{"formula": "P in place of one Mo atom 2.3 Å below the stepped Mo(321) surface", "xc": "r2SCAN+rVV10 on rescaled rev-vdW-DF2 geometries", "remark": "the same calculation in rev-vdW-DF2 missed its lab check on pure metals", "substitution energy (P taken from gaseous PH3 minus 3/2 H2, Mo returned to solid Mo) [eV]": 0.02, "segregation energy (from the like site 4.0 Å deep, negative if this site is favored) [eV]": -0.08}